Q: What does optB86b-vdW give for monolayer WSSe (Se-W-S from bottom to top) on monolayer WSe2 with AbA CbC stacking (sites labeled bottom to top, uppercase for anions and lowercase for cations, strained to the same lattice parameter) (remark: not checked against measurements)?
A: The VBM energy with the top-side vacuum level set to zero is -5.870 eV and the conduction band minimum relative to the top vacuum level is -4.464 eV.

Q: What does r²SCAN+rVV10 give for a rhombohedral-stacked MoS2 bilayer in the AbA BcB configuration (under a normal load of 0.5 GPa, stacking sequence read from the bottom, uppercase = anion) (remark: not checked against measurements)?
A: The valence band edge Ev at the zone centre relative to the vacuum above the top surface is -5.698 eV, the projected weight of the highest-energy valence band state on layer 1 from the bottom is 46 %, the projected weight of the highest-energy valence band state on layer 2 from the bottom is 54 %, the conduction band minimum at K relative to the top vacuum level is -4.449 eV, the fraction of the CBM state localized on layer 1 from the bottom is 100 % and the fraction of the CBM state localized on layer 2 from the bottom is 0.00 %.

Q: What does HSE06 on r²SCAN+rVV10 geometries give for an antiparallel bilayer of WSe2 in AbA BaB stacking (sites lettered from the bottom, anions in capitals) (remark: not checked against measurements)?
A: The valence band edge Ev at the zone centre relative to the vacuum above the top surface is -5.413 eV, the projected weight of the highest-energy valence band state on layer 1 from the bottom is 50 %, the projected weight of the highest-energy valence band state on layer 2 from the bottom is 50 %, the vacuum-aligned CBM at fractional position 0.53 along Γ→K (top-side vacuum reference) is -3.485 eV, the fraction of the CBM state localized on layer 1 from the bottom is 50 % and the fraction of the CBM state localized on layer 2 from the bottom is 50 %.

Q: What does rev-vdW-DF2 give for a bilayer of PtSSe (S-Pt-Se from the bottom) on H-MoTe2 in AbA CbA stacking (sites labeled bottom to top, uppercase for anions and lowercase for cations, strained to the same lattice parameter) (remark: not checked against measurements)?
A: The VBM energy with the top-side vacuum level set to zero is -4.861 eV and the conduction band minimum relative to the top vacuum level is -4.333 eV.

Q: What does HSE06 on r²SCAN+rVV10 geometries give for 4L-WS2 with stacking order AbA-BaB-AcA-CaC (anion positions in capital letters, lowest atomic plane first) (remark: not checked against measurements)?
A: The valence band edge Ev at the zone centre relative to the vacuum above the top surface is -5.581 eV, the projected weight of the highest-energy valence band state on layer 1 from the bottom is 7 %, the projected weight of the highest-energy valence band state on layer 2 from the bottom is 34 %, the projected weight of the highest-energy valence band state on layer 3 from the bottom is 45 %, the projected weight of the highest-energy valence band state on layer 4 from the bottom is 13 % and the conduction band minimum at K relative to the top vacuum level is -3.854 eV.

Q: What does HSE06 on r²SCAN+rVV10 geometries give for a two-dimensional NbOCl2 monolayer with the NbOI2-type lattice (at +2% strain along the metal-oxygen chain axis with the other axis held, relaxed from a polar start) (remark: not checked against measurements)?
A: The valence band maximum relative to the vacuum above (at 0.75 of the way from X to S) is -6.734 eV and the conduction band minimum at Y relative to the top vacuum level is -4.684 eV.

Q: What does rev-vdW-DF2 with spin-orbit coupling give for a stack of MoSe2, MoSe2 and WSe2 (bottom to top) in AbA CaC BcB stacking (sites labeled bottom to top, uppercase for anions and lowercase for cations, strained to the same lattice parameter) (remark: not checked against measurements)?
A: The energy of the valence band top at K measured from the vacuum level above is -5.090 eV, the projected weight of the highest-energy valence band state on layer 1 from the bottom is 0.00 %, the projected weight of the highest-energy valence band state on layer 2 from the bottom is 0.00 %, the projected weight of the highest-energy valence band state on layer 3 from the bottom is 100 %, the vacuum-aligned CBM at fractional position 0.56 along Γ→K (top-side vacuum reference) is -4.121 eV and the fraction of the CBM state localized on layer 1 from the bottom is 25 %.

Task: estimate the optB86b-vdW result for the H-MoSTe/MoSe2 heterobilayer with AbA BaB stacking (top layer Te-Mo-S from the bottom up) (sites labeled bottom to top, uppercase for anions and lowercase for cations, strained to the same lattice parameter) (remark: not checked against measurements).
Answer: VBM energy with the top-side vacuum level set to zero -6.120 eV and conduction band minimum relative to the top vacuum level -5.371 eV

Task: estimate the rev-vdW-DF2 result for 1L SnS2 on 1L GaSe with parallel alignment and AbbA-CaB stacking order (sites labeled bottom to top, uppercase for anions and lowercase for cations, strained to the same lattice parameter) (remark: not checked against measurements).
Answer: VBM energy with the top-side vacuum level set to zero -6.051 eV and conduction band minimum relative to the top vacuum level -5.567 eV

Task: estimate the LDA result for an AbBcA BaCcB-stacked α-In2Se3 bilayer with the fourfold-coordinated sides facing outward (with -4% biaxial strain applied, stacking notation starts at the bottom, capitals mark anions) (remark: not checked against measurements; a layer's own planes slip at some shifts, so it may keep its form only by symmetry).
Answer: VBM energy with the top-side vacuum level set to zero -4.784 eV and conduction band minimum relative to the top vacuum level -4.300 eV

Q: What does rev-vdW-DF2 with spin-orbit coupling give for a 5-layer stack of BN in Ab Bc Ab Ca Ab stacking (anion positions in capital letters, lowest atomic plane first) (remark: not checked against measurements)?
A: The VBM relative to the vacuum level above (at 0.98 of the way from Γ to K) is -5.952 eV, the projected weight of the highest-energy valence band state on layer 1 from the bottom is 0.00 %, the projected weight of the highest-energy valence band state on layer 2 from the bottom is 0.00 %, the projected weight of the highest-energy valence band state on layer 3 from the bottom is 2 %, the projected weight of the highest-energy valence band state on layer 4 from the bottom is 93 % and the projected weight of the highest-energy valence band state on layer 5 from the bottom is 5 %.

Task: estimate the rev-vdW-DF2 with spin-orbit coupling result for a heterostructure of monolayer InSe on polar monolayer α-In2Se3 (1×1 on 1×1 supercell, polar layer strained to match, polarization pointing away from InSe, which sits on the sixfold-coordinated side) (remark: not checked against measurements).
Answer: VBM relative to the vacuum level above (at 0.27 of the way from Γ to K) -5.931 eV, projected weight of the highest-energy valence band state on layer 1 from the bottom 25 %, projected weight of the highest-energy valence band state on layer 2 from the bottom 75 %, vacuum-aligned CBM at the Gamma point (top-side vacuum reference) -5.475 eV, fraction of the CBM state localized on layer 1 from the bottom 78 % and fraction of the CBM state localized on layer 2 from the bottom 22 %

Q: What does LDA give for a 180°-twisted PtS2 bilayer with AbC AcB stacking (with +2% biaxial strain applied, stacking notation starts at the bottom, capitals mark anions) (remark: not checked against measurements)?
A: The VBM energy with the top-side vacuum level set to zero is -5.807 eV and the conduction band minimum relative to the top vacuum level is -4.968 eV.

Q: What does LDA give for CuInP2S6 (monolayer, structure type CuInP2S6) (initially polar structure relaxed under +4% biaxial strain, P pointing up) (remark: not checked against measurements)?
A: The VBM energy with the top-side vacuum level set to zero is -6.130 eV and the conduction band minimum relative to the top vacuum level is -4.771 eV.

Q: What does r²SCAN+rVV10 give for the AbbA BccB CaaC polytype of 3-layer GaS (anion positions in capital letters, lowest atomic plane first) (remark: not checked against measurements)?
A: The VBM relative to the vacuum level above (at 0.10 of the way from Γ to K) is -6.053 eV, the projected weight of the highest-energy valence band state on layer 1 from the bottom is 24 %, the projected weight of the highest-energy valence band state on layer 2 from the bottom is 52 %, the projected weight of the highest-energy valence band state on layer 3 from the bottom is 25 %, the CBM at M vs. vacuum (top surface) is -3.870 eV and the fraction of the CBM state localized on layer 1 from the bottom is 23 %.

Q: What does HSE06 on r²SCAN+rVV10 geometries give for NbOI2-structured NbOI2 in the monolayer limit (-2% equibiaxial strain, relaxation seeded with a polar structure) (remark: not checked against measurements; it has no polar well)?
A: The valence band edge Ev at the zone centre relative to the vacuum above the top surface is -5.736 eV and the conduction band minimum at Y relative to the top vacuum level is -4.221 eV.

Task: estimate the rev-vdW-DF2 result for the SnS2/Ga2S3 heterobilayer with polar α-In2Se3-type Ga2S3 (1×1 on 1×1 supercell, polar layer strained to match, polarization pointing away from SnS2, which sits on the sixfold-coordinated side) (remark: not checked against measurements).
Answer: VBM energy with the top-side vacuum level set to zero -6.941 eV and conduction band minimum relative to the top vacuum level -5.543 eV

Task: estimate the HSE06 on r²SCAN+rVV10 geometries result for monolayer PtS2 on a polar monolayer of CuInP2S6 (√3×√3 on 1×1 cells, rotated by 30°, the polar layer strained to fit, the polar layer's dipole towards PtS2, which lies on its side with the Cu) (remark: not checked against measurements).
Answer: valence band maximum relative to the vacuum above (at K in the supercell's folded zone) -6.600 eV, projected weight of the highest-energy valence band state on layer 1 from the bottom 99 %, projected weight of the highest-energy valence band state on layer 2 from the bottom 1 %, conduction band minimum relative to the vacuum above (at 0.67 of the way from Γ to K in the supercell's folded zone) -4.353 eV, fraction of the CBM state localized on layer 1 from the bottom 3 % and fraction of the CBM state localized on layer 2 from the bottom 97 %

Task: estimate the HSE06 on r²SCAN+rVV10 geometries result for a stack of MoS2, WS2 and WS2 (bottom to top) in AbA BcB AbA stacking (sites labeled bottom to top, uppercase for anions and lowercase for cations, strained to the same lattice parameter) (remark: not checked against measurements).
Answer: valence band edge Ev at the zone centre relative to the vacuum above the top surface -5.602 eV, projected weight of the highest-energy valence band state on layer 1 from the bottom 13 %, projected weight of the highest-energy valence band state on layer 2 from the bottom 62 %, projected weight of the highest-energy valence band state on layer 3 from the bottom 25 %, conduction band minimum at K relative to the top vacuum level -4.200 eV and fraction of the CBM state localized on layer 1 from the bottom 100 %

Task: estimate the HSE06 on r²SCAN+rVV10 geometries result for an α-In2Se3-type monolayer of Ga2Se3 (at -2% biaxial strain, relaxed from a polar start, fourfold metal below and sixfold above) (remark: not checked against measurements).
Answer: VB maximum at 0.28 of the Γ-to-M segment (upper vacuum level set to zero) -6.449 eV and CBM at M vs. vacuum (top surface) -4.619 eV

Task: estimate the rev-vdW-DF2 with spin-orbit coupling result for the AbC BcA stacking configuration of the parallel PtSe2-on-SnS2 bilayer (sites labeled bottom to top, uppercase for anions and lowercase for cations, strained to the same lattice parameter) (remark: not checked against measurements).
Answer: valence band edge Ev at the zone centre relative to the vacuum above the top surface -5.640 eV, projected weight of the highest-energy valence band state on layer 1 from the bottom 0.00 %, projected weight of the highest-energy valence band state on layer 2 from the bottom 100 %, CBM at M vs. vacuum (top surface) -5.403 eV, fraction of the CBM state localized on layer 1 from the bottom 96 % and fraction of the CBM state localized on layer 2 from the bottom 4 %

Task: estimate the r²SCAN+rVV10 result for a stack of α-In2Se3-type In2S3 (fourfold side down), α-In2Se3-type In2S3 (fourfold side up) and α-In2Se3-type In2S3 (fourfold side down) (bottom to top) in AbBcA BaCcB CaAbC stacking (anion positions in capital letters, lowest atomic plane first) (remark: not checked against measurements).
Answer: VBM relative to the vacuum level above (at 0.39 of the way from Γ to K) -7.302 eV, projected weight of the highest-energy valence band state on layer 1 from the bottom 50 %, projected weight of the highest-energy valence band state on layer 2 from the bottom 50 %, projected weight of the highest-energy valence band state on layer 3 from the bottom 0.00 %, vacuum-aligned CBM at the Gamma point (top-side vacuum reference) -6.019 eV and fraction of the CBM state localized on layer 1 from the bottom 9 %

Q: What does optB86b-vdW give for a bilayer of H-MoSTe (Te-Mo-S from the bottom) on WSe2 in AbA BcB stacking (sites labeled bottom to top, uppercase for anions and lowercase for cations, strained to the same lattice parameter) (remark: not checked against measurements)?
A: The VBM energy with the top-side vacuum level set to zero is -6.125 eV and the conduction band minimum relative to the top vacuum level is -5.187 eV.

Task: estimate the rev-vdW-DF2 result for an R-type (AbA BcB) heterobilayer of MoSSe atop WSe2 (S-Mo-Se with S at the interface) (sites labeled bottom to top, uppercase for anions and lowercase for cations, strained to the same lattice parameter) (remark: not checked against measurements).
Answer: VBM energy with the top-side vacuum level set to zero -4.759 eV and conduction band minimum relative to the top vacuum level -4.019 eV

Q: What does r²SCAN+rVV10 give for a parallel-stacked HfSe2 (top)/GaSe (bottom) bilayer in the AbbA BcA configuration (sites labeled bottom to top, uppercase for anions and lowercase for cations, strained to the same lattice parameter) (remark: not checked against measurements)?
A: The valence band edge Ev at the zone centre relative to the vacuum above the top surface is -5.918 eV, the projected weight of the highest-energy valence band state on layer 1 from the bottom is 0.00 %, the projected weight of the highest-energy valence band state on layer 2 from the bottom is 100 %, the CBM at M vs. vacuum (top surface) is -4.984 eV, the fraction of the CBM state localized on layer 1 from the bottom is 1 % and the fraction of the CBM state localized on layer 2 from the bottom is 99 %.

Q: What does rev-vdW-DF2 with spin-orbit coupling give for an antiparallel stack of one upper SnS2 layer and one lower GaS layer with the AbbA BaC stacking pattern (sites labeled bottom to top, uppercase for anions and lowercase for cations, strained to the same lattice parameter) (remark: not checked against measurements)?
A: The VBM relative to the vacuum level above (at 0.24 of the way from Γ to K) is -6.346 eV, the projected weight of the highest-energy valence band state on layer 1 from the bottom is 90 %, the projected weight of the highest-energy valence band state on layer 2 from the bottom is 10 %, the CBM at M vs. vacuum (top surface) is -5.429 eV, the fraction of the CBM state localized on layer 1 from the bottom is 3 % and the fraction of the CBM state localized on layer 2 from the bottom is 97 %.

Q: What does r²SCAN give for a two-dimensional GeSe monolayer with the SnS-type lattice (strained by +2% along armchair and clamped along zigzag, atoms relaxed from a polar structure) (remark: not checked against measurements)?
A: The VBM energy with the top-side vacuum level set to zero is -5.266 eV and the conduction band minimum relative to the top vacuum level is -3.340 eV.

Task: estimate the rev-vdW-DF2 result for a 4-layer stack of GaSe in AbbA BccB CaaC AbbA stacking (anion positions in capital letters, lowest atomic plane first) (remark: not checked against measurements).
Answer: VBM energy with the top-side vacuum level set to zero -5.459 eV and conduction band minimum relative to the top vacuum level -4.439 eV

Q: What does r²SCAN+rVV10 give for a van der Waals stack of 3 MoSe2 monolayers arranged as AbA CaC AcA (anion positions in capital letters, lowest atomic plane first) (remark: not checked against measurements)?
A: The valence band edge Ev at the zone centre relative to the vacuum above the top surface is -5.270 eV, the projected weight of the highest-energy valence band state on layer 1 from the bottom is 26 %, the projected weight of the highest-energy valence band state on layer 2 from the bottom is 57 %, the projected weight of the highest-energy valence band state on layer 3 from the bottom is 17 %, the vacuum-aligned CBM at fractional position 0.56 along Γ→K (top-side vacuum reference) is -4.079 eV and the fraction of the CBM state localized on layer 1 from the bottom is 17 %.

Task: estimate the LDA result for a van der Waals stack of two identically oriented H-MoTe2 monolayers arranged as AbA BcB (with -1% biaxial strain applied, stacking notation starts at the bottom, capitals mark anions) (remark: not checked against measurements).
Answer: VBM energy with the top-side vacuum level set to zero -5.096 eV and conduction band minimum relative to the top vacuum level -4.123 eV

Q: What does HSE06 on r²SCAN+rVV10 geometries give for a parallel bilayer of CdI2-type CaCl2 on InSe in AbbA BcA stacking (sites labeled bottom to top, uppercase for anions and lowercase for cations, strained to the same lattice parameter) (remark: not checked against measurements)?
A: The VBM relative to the vacuum level above (at 0.22 of the way from Γ to K) is -6.346 eV, the projected weight of the highest-energy valence band state on layer 1 from the bottom is 98 %, the projected weight of the highest-energy valence band state on layer 2 from the bottom is 2 %, the vacuum-aligned CBM at the Gamma point (top-side vacuum reference) is -4.010 eV, the fraction of the CBM state localized on layer 1 from the bottom is 98 % and the fraction of the CBM state localized on layer 2 from the bottom is 2 %.

Task: estimate the optB86b-vdW result for a 180°-twisted ZrSe2 bilayer with AbC AcB stacking (under a normal load of 2 GPa, stacking sequence read from the bottom, uppercase = anion) (remark: not checked against measurements).
Answer: VBM energy with the top-side vacuum level set to zero -5.610 eV and conduction band minimum relative to the top vacuum level -5.283 eV